{"formula": "zinc blende SrO", "xc": "PBEsol", "lattice thermal conductivity (κxx + κyy + κzz)/3 at 300 K [W/m-K]": 24.59, "isotopically pure lattice thermal conductivity κ_pure at 300 K, averaged over x, y and z [W/m-K]": 24.77, "observed": "SrO (Fm-3m): thermal conductivity 10 W/(m K) (ceramic, 298 K)"}
{"formula": "LaCuO2", "sg": "#194", "case": "biaxial ε∥ = -0.5%, (0001) plane", "xc": "PET-MAD-S 1.6 (machine-learned potential)", "lattice thermal conductivity (κxx + κyy + κzz)/3 at 300 K [W/m-K]": 12.66, "lattice thermal conductivity perpendicular to the c axis at 300 K [W/m-K]": 11.06, "c-axis lattice thermal conductivity at 300 K [W/m-K]": 15.84, "isotopically pure lattice thermal conductivity κ_pure at 300 K, averaged over x, y and z [W/m-K]": 12.70}
{"formula": "cubic BaF2", "sg": "#225", "case": "biaxial ε∥ = -2%, (001) plane", "xc": "PET-OMAD-S (machine-learned potential)", "lattice thermal conductivity (κxx + κyy + κzz)/3 at 300 K [W/m-K]": 7.002, "lattice thermal conductivity perpendicular to the c axis at 300 K [W/m-K]": 6.944, "c-axis lattice thermal conductivity at 300 K [W/m-K]": 7.116, "isotopically pure lattice thermal conductivity κ_pure at 300 K, averaged over x, y and z [W/m-K]": 7.020, "observed": "unstrained BaF2 (Fm-3m): thermal conductivity 11.7 W/(m K), thermal conductivity 0.109 W/(cm K) (single crystal, 305 K); unstrained BaF2 (cubic, Fm-3m): thermal conductivity 11.7 W/(m K) (286 K)"}
{"formula": "GaAl2N3", "sg": "#44", "case": "biaxial ε∥ = -2%, (001) plane", "xc": "PET-MAD-S 1.6+D3(BJ) (machine-learned potential)", "lattice thermal conductivity (κxx + κyy + κzz)/3 at 300 K [W/m-K]": 126.5, "isotopically pure lattice thermal conductivity κ_pure at 300 K, averaged over x, y and z [W/m-K]": 133.8}
{"formula": "Ga2Al3N5", "sg": "#139", "case": "external pressure of 4 GPa", "xc": "r²SCAN", "lattice thermal conductivity (κxx + κyy + κzz)/3 at 300 K [W/m-K]": 29.37, "lattice thermal conductivity perpendicular to the c axis at 300 K [W/m-K]": 31.91, "isotopically pure lattice thermal conductivity κ_pure at 300 K, averaged over x, y and z [W/m-K]": 29.60}
{"formula": "SiP", "sg": "P-3m1", "xc": "PET-OMat-S+D3(BJ) (machine-learned potential)", "lattice thermal conductivity (κxx + κyy + κzz)/3 at 300 K [W/m-K]": 61.02, "lattice thermal conductivity perpendicular to the c axis at 300 K [W/m-K]": 88.53, "c-axis lattice thermal conductivity at 300 K [W/m-K]": 6.006, "isotopically pure lattice thermal conductivity κ_pure at 300 K, averaged over x, y and z [W/m-K]": 62.59}
{"formula": "Ba2MgB2O6", "sg": "#166", "xc": "PET-OMAD-S (machine-learned potential)", "lattice thermal conductivity (κxx + κyy + κzz)/3 at 300 K [W/m-K]": 2.616, "lattice thermal conductivity perpendicular to the c axis at 300 K [W/m-K]": 2.873, "c-axis lattice thermal conductivity at 300 K [W/m-K]": 2.103, "isotopically pure lattice thermal conductivity κ_pure at 300 K, averaged over x, y and z [W/m-K]": 2.630}
{"formula": "Mg2SeS", "sg": "#156", "case": "2/2 superlattice", "xc": "r²SCAN", "lattice thermal conductivity (κxx + κyy + κzz)/3 at 300 K [W/m-K]": 15.29, "lattice thermal conductivity perpendicular to the c axis at 300 K [W/m-K]": 18.57, "c-axis lattice thermal conductivity at 300 K [W/m-K]": 8.716, "isotopically pure lattice thermal conductivity κ_pure at 300 K, averaged over x, y and z [W/m-K]": 16.26}
{"formula": "ZnIn2SnAs4", "sg": "I-42m", "xc": "PET-OMat-S (machine-learned potential)", "lattice thermal conductivity (κxx + κyy + κzz)/3 at 300 K [W/m-K]": 12.39, "lattice thermal conductivity perpendicular to the c axis at 300 K [W/m-K]": 12.23, "c-axis lattice thermal conductivity at 300 K [W/m-K]": 12.70, "isotopically pure lattice thermal conductivity κ_pure at 300 K, averaged over x, y and z [W/m-K]": 12.51}
{"formula": "ZnAl2Te4", "sg": "#227", "xc": "PET-MAD-S 1.6 (machine-learned potential)", "lattice thermal conductivity (κxx + κyy + κzz)/3 at 300 K [W/m-K]": 4.995, "isotopically pure lattice thermal conductivity κ_pure at 300 K, averaged over x, y and z [W/m-K]": 5.082}
{"formula": "2H-ZnS", "case": "-2.4% uniaxial strain parallel to [11-20]", "xc": "PET-OMAD-S (machine-learned potential)", "lattice thermal conductivity (κxx + κyy + κzz)/3 at 300 K [W/m-K]": 41.64, "lattice thermal conductivity perpendicular to the c axis at 300 K [W/m-K]": 41.34, "c-axis lattice thermal conductivity at 300 K [W/m-K]": 42.25, "isotopically pure lattice thermal conductivity κ_pure at 300 K, averaged over x, y and z [W/m-K]": 47.49, "observed": "unstrained ZnS (phase not stated): thermal conductivity 26.5 W/(m K) (273 K); unstrained ZnS (wurtzite, P63mc): thermal conductivity 27 W/(m K) (in the basal plane); unstrained ZnS (zincblende, F-43m): thermal conductivity 0.264 W/(cm K) (273 K)"}
{"formula": "Mg2ZnO3", "sg": "Immm", "case": "+1.2% shear strain between [010] and [100]", "xc": "PET-MAD-S 1.6 (machine-learned potential)", "lattice thermal conductivity (κxx + κyy + κzz)/3 at 300 K [W/m-K]": 14.75, "isotopically pure lattice thermal conductivity κ_pure at 300 K, averaged over x, y and z [W/m-K]": 15.11}
{"formula": "Al3P2Sb", "sg": "#156", "case": "-1.6% uniaxial strain parallel to [11-20]", "xc": "PET-OMAD-S+D3(BJ) (machine-learned potential)", "lattice thermal conductivity (κxx + κyy + κzz)/3 at 300 K [W/m-K]": 22.04, "lattice thermal conductivity perpendicular to the c axis at 300 K [W/m-K]": 26.47, "c-axis lattice thermal conductivity at 300 K [W/m-K]": 13.18, "isotopically pure lattice thermal conductivity κ_pure at 300 K, averaged over x, y and z [W/m-K]": 22.21}
{"formula": "rock-salt BaTe", "sg": "Fm-3m", "case": "at 1 GPa", "xc": "PBEsol", "lattice thermal conductivity (κxx + κyy + κzz)/3 at 300 K [W/m-K]": 9.668, "isotopically pure lattice thermal conductivity κ_pure at 300 K, averaged over x, y and z [W/m-K]": 9.939}
{"formula": "Ga6AlAs7", "sg": "#119", "xc": "PET-OMat-S (machine-learned potential)", "lattice thermal conductivity (κxx + κyy + κzz)/3 at 300 K [W/m-K]": 22.20, "lattice thermal conductivity perpendicular to the c axis at 300 K [W/m-K]": 25.55, "isotopically pure lattice thermal conductivity κ_pure at 300 K, averaged over x, y and z [W/m-K]": 22.52}
{"formula": "half-Heusler YPtSb", "xc": "PET-OMat-S (machine-learned potential)", "lattice thermal conductivity (κxx + κyy + κzz)/3 at 300 K [W/m-K]": 4.380, "isotopically pure lattice thermal conductivity κ_pure at 300 K, averaged over x, y and z [W/m-K]": 4.395}